DFT results

Calculations on SiGe (space group P63/mmc) with WC yield a formation energy of 0.3 eV per atom.
With DFT (PBEsol), we obtain for K₂SCl₆ (space group C2/m) a formation energy of -1.1 eV per atom.
With PBEsol+D3(BJ), we obtain for Ca₃SrGe₂O₈ (space group Pm) a formation energy of -2.7 eV per atom.
Calculations on MgCo4Te2Se3 (space group P1) with DFT (PBEsol) yield a formation energy of -0.2 eV per atom.